Simulation summary

MgHfCd2 (P4/mmm) by r2SCAN -> volume 20.6 A^3/atom
Rb2WClBr5 (I4mm) by PBEsol -> volume 30.2 A^3/atom
MgHfSn2 (R-3m) by r2SCAN -> volume 22.7 A^3/atom
VMnS4 (P-1) by rVV10 (remark: doubtful) -> volume 17.9 A^3/atom
Mg7Sn (I4/mmm) by MACE-MPA-0 (machine-learned potential) -> volume 23.0 A^3/atom
Ca2Y4HfTiP8 (C2/m) by PET-OMAD-S (machine-learned potential) -> volume 20.6 A^3/atom
ZrNbCo4 (F-43m) by PBEsol -> volume 12.6 A^3/atom
AgAu3Hg4Se4 (P-1) by PET-MAD-S 1.6 (machine-learned potential) -> volume 26.9 A^3/atom